trigonal BaZn3(BO3)2F2 (space group #147), (0001)-oriented surface, outermost layer a half layer of Ba, subsurface F, from the bulk band edges by r2SCAN → electron affinity χ 0.76 eV
YSnF7 (space group P21/c), (001) surface, ending in F over F, F (out of SnF), Sn (out of SnF) and 2 F, from the bulk band edges by HSE06 → electron affinity χ 4.75 eV
tetragonal SrZnSbF (space group #129), (101)-oriented surface, outermost layer Sr, subsurface ZnF, from the bulk band edges by r2SCAN → electron affinity χ 2.55 eV
BiNiO3 (space group P21/m), (110) surface, ending in O over O and 2 Ni, from the bulk band edges by r²SCAN+U → electron affinity χ 6.11 eV